DFT results

crystal & space group & method & bulk modulus B$_0$ [GPa] \\
\hline
HfTe$_5$ & No. 63 & r2SCAN+D4 & 23 \\
NiAlSi & P4/nmm & r2SCAN & 149 \\
Nb$_3$SbTe$_{13}$Ti$_3$ & No. 160 & r2SCAN+rVV10 & 91 \\
AlHf$_5$N$_8$ & No. 216 & r2SCAN & 218 \\